## Föppl-structure lithium peroxide
PBE+D3(BJ) results
ΔH_f: -1.5 eV/atom
observed: formation enthalpy -151.2 kcal/mol for Li2O2, or -1.639 eV/atom (298 K)

## Ti3NbAl2C2 [P3m1], S substituting for C (next to 3 Nb and 3 Ti), 1 in 8
DFT (PBE) results
ΔE_sub: 0.7 eV

## trigonal Zn3Cd3S4Se2 [P3m1], P incorporated on the S sublattice (P_S) (site 1 of 4), 1 in 12
DFT (PBE) results
lattice parameter a: 4.072 Å
c-axis lattice parameter: 20.23 Å
average bond length at the dopant site (4 nearest neighbors): 2.455 Å
per-atom volume change ΔV/V_0: 0.033 %

## In6SbAs2P3 [P31m]
HSE06 hybrid DFT results
calculated bandgap: 0.4 eV

## trigonal HfSe2 (hafnium diselenide) [P-3m1], P incorporated on the Se sublattice (P_Se), under -1% of biaxial strain in the (0001) plane, 25% P
SCAN results
calculated energy separation between the highest filled and lowest empty states: 0.000 eV

## hexagonal Cr3Te2Se [P-6m2], (11-20)-oriented surface, 5.7 Å film
DFT (PBE) results
net magnetization: 2.0 Bohr magnetons per atom

## monoclinic LaBr2Cl [Pm]
DFT (PBE) results
remark: doubtful
directionally averaged hole effective mass (harmonic mean): 0.947 m_0

## orthorhombic GaInPAs [I212121]
PBE+D4 results
mixing energy relative to In2PAs and Ga2PAs in the P-4m2 structure: 11.12 meV/atom

## cubic C (carbon) [Fd-3m], (1 1 0)-oriented surface, 15.1 Å film, hydrogen-capped
HSE06@PBE results
CBM depth below vacuum: 0.8 eV

## trigonal Al2GaN3 [P3m1], neutral vacancy on the N sublattice (V_N) (site 5 of 6), 48-atom cell
DFT (PBE) results
mean outward displacement of first-shell atoms from the defect site: -0.027 Å
largest host-atom relaxation distance: 0.074 Å

## rutile germanium dioxide [P42/mnm], neutral vacancy on the Ge sublattice (V_Ge), under -2% of biaxial strain in the (001) plane, 24-atom cell, Ge-rich
SCAN results
remark: doubtful: it includes the strain energy of another functional's geometry
E_form: 12.1 eV

## alpha-lithium gallate
DFT (PBE) results
K_0: 124 GPa

## monoclinic Al3Ga2InSb6 [Cm]
PET-OMAD-S (machine-learned potential) results
mean atomic volume: 30 Å³/atom

## KNaF2 [R-3m], (11-20) surface, 3.5 Å film
SevenNet-l3i5 (machine-learned potential) results
surface energy σ: 0.4 J/m^2

## tetragonal Al2PtCo [P4/mmm]
SevenNet-0 (machine-learned potential) results
single-crystal elastic constant C44: 61.25 GPa
Hill-averaged Poisson ratio: 0.401

## hexagonal W2TaN3 [P-6m2], (11-20)-oriented surface, 8.7 Å film
r2SCAN+SOC results
vacuum work function: 4.5 eV

## trigonal GaIn2Te2Se [P3m1], Cd incorporated on the Ga sublattice (Cd_Ga), 1 in 4
DFT-LDA results
DOS near E_F (about ±0.4 eV): 0.370 states/eV per atom

## orthorhombic GaMn2B [Pmn21], (0 1 0)-oriented surface, 12.9 Å film
DFT (PBEsol) results
mean nearest-neighbour distance: 2.102 Å
film thickness t from the outermost nuclear positions: 10.86 Å
shortest interatomic contact: 1.994 Å

## ZnTe (zinc telluride), thin (10-10)-oriented layer, about 7 Å thick
DFT (PBE) results
ionisation energy: 5.2 eV

## fct iron platinum, (1 1 0)-oriented surface, 9.5 Å film
LDA (VWN) results
remark: doubtful: it includes the strain energy of another functional's geometry
surface energy σ: 2.8 J/m^2

## orthorhombic WTiGe2Si2 [F222], (1 1 0)-oriented surface, 6.2 Å film
r2SCAN meta-GGA results
vacuum work function: 4.4 eV

## orthorhombic MoW2Si6 [C222], (0 0 1)-oriented surface, 13.2 Å film
r2SCAN meta-GGA results
vacuum work function: 4.2 eV

## orthorhombic Na2RbBO3 [Pmmn]
HSEsol results
calculated bandgap: 4.5 eV

## tetragonal Ni2BaP2 [I4/mmm], (1 0 1)-oriented surface, 7.5 Å film
DFT (PBE) results
DOS near E_F (about ±0.2 eV): 0.755 states/eV per atom